Q: What does RPA@r2SCAN give for TiAuInGa (space group Pmmm)?
A: The mixing energy relative to TiAuIn2 and TiAuGa2 in the P4/mmm structure is 23.40 meV per atom.